| formula | symmetry | theory | result |
|---|---|---|---|
| HfTi3Al2 | P-3m1 | GGA-PBEsol | elastic constant C33 217.2 GPa; elastic constant C44 71.11 GPa; Poisson's ratio (Hill average) 0.257; longitudinal speed of sound in a polycrystal 5.887 km/s; transverse speed of sound in a polycrystal 3.368 km/s; elastic Debye temperature 434.2 K |
| Pb2CGe | P3m1, #156 | GGA-PBEsol | elastic constant C33 93.08 GPa; elastic constant C44 16.50 GPa; Poisson's ratio (Hill average) 0.349; longitudinal speed of sound in a polycrystal 3.098 km/s; transverse speed of sound in a polycrystal 1.490 km/s; elastic Debye temperature 171.6 K |
| HfZrSc2Ga4Sb4 | I4mm, #107 | GGA-PBEsol | elastic constant C33 121.5 GPa; elastic constant C44 15.51 GPa; highest zone-centre vibration of the computed cell 256.4 cm⁻¹; energy of mixing from HfSc3Ga4Sb4 and HfZr3Ga4Sb4 in the I4mm structure 16.51 meV/atom; Poisson's ratio (Hill average) 0.332; longitudinal speed of sound in a polycrystal 4.064 km/s |
| CdSn4Te5 | I4, #79 | GGA-PBEsol | elastic constant C33 122.0 GPa; elastic constant C44 13.90 GPa; Poisson's ratio (Hill average) 0.285; longitudinal speed of sound in a polycrystal 3.451 km/s; transverse speed of sound in a polycrystal 1.893 km/s; elastic Debye temperature 201.7 K |